AgAl3S5 [P1]; DD-r2SCANH with spin-orbit coupling; calculated band gap Eg 4.55 eV
Li4Mn2P3 [C2]; DFT-r2SCAN; net magnetization 0.44 μ_B/atom
Ti3Co5Al3 [Imm2]; DFT-PBE; ρ 6.00 g/cm3; signed distance to the hull of all other phases (positive above) 34 meV atom⁻¹; atomisation energy per atom 5.22 eV per atom
MgVO3 [Cmcm]; r2SCAN+rVV10; largest atomic magnetic moment 0.71 μ_B; saturation magnetization 0.00 T; energy change from FM to the most stable non-FM ordering -1 meV per magnetic atom
CaV2O4 [Fddd]; r2SCAN+U; net magnetization 0.00 μ_B/atom
manganese(III) hydroxide [P1]; r2SCAN+U+rVV10; largest atomic magnetic moment 4.07 μ_B; saturation magnetization 0.90 T
MgCo2Ni2B4 [P-4m2]; DFT-PBE; V/N 9.3 Å^3/atom
NiRhO3 [R3c]; DFT-r2SCAN; V/N 9.8 Å^3/atom
EuSc2O4 [Cmcm]; DFT-r2SCAN; net magnetization 0.00 μ_B/atom
Eu3SiO [Pm-3m]; DFT-r2SCAN; rigidity modulus 41.7 GPa; Young's modulus (Y) 102 GPa
NiMn2GeO6 [R3]; r2SCAN+U; V/N 9.8 Å^3/atom
Cs3Tl2InBi2 [Cmcm]; DFT-PBE; V/N 51.8 Å^3/atom
Rh3HgPbS2 [R-3m]; DFT-r2SCAN; V/N 18.7 Å^3/atom
LiOsO2F2 [I41md]; r2SCANh; calculated minimum direct band gap 1.37 eV; ρ 7.09 g/cm3
Cu2BH3S4 [Cm]; HSEsol; calculated band gap Eg 3.22 eV
Rb2Ir2F13 [P-1]; DFT-r2SCAN; largest atomic magnetic moment 1.04 μ_B; saturation magnetization 0.21 T; magnitude of the spin polarisation P at the Fermi energy 100 %
Ce2Co2In [P4/mbm]; DFT-r2SCAN; bulk modulus B0 70 GPa
LiTi2Cl6 [P-1]; r2SCAN+rVV10; net magnetization 0.33 μ_B/atom
La2RhAsTe [P6_3/mmc]; DFT-PBE; V/N 27.2 Å^3/atom
BaGdTh2As4 [Imma]; r2SCAN+rVV10; largest atomic magnetic moment 7.08 μ_B; saturation magnetization 0.00 T; magnitude of the spin polarisation P at the Fermi energy 0.0 %; energy change from FM to the most stable non-FM ordering -5 meV per magnetic atom
CdNiF4 [P2/c]; r2SCAN+U; formation energy -2.38 eV per atom
TlPbCuO2 [P-1]; r2SCAN+rVV10; bulk modulus B0 26 GPa
TbCu4Au [F-43m]; DFT-PBE; V/N 15.2 Å^3/atom
YPtGe [P-6m2]; DFT-r2SCAN; V/N 19.8 Å^3/atom